## the gas-phase dissociative electron attachment e⁻ + GaBr3(OMe2) → GaBr2(OMe2)⁻ (as loosely held pieces) + Br
r2SCAN-D4//ωB97X-D3(BJ) results
remark: not checked against measurements
minimum energy thermochemically required for the reaction at 0 K: 1.22 eV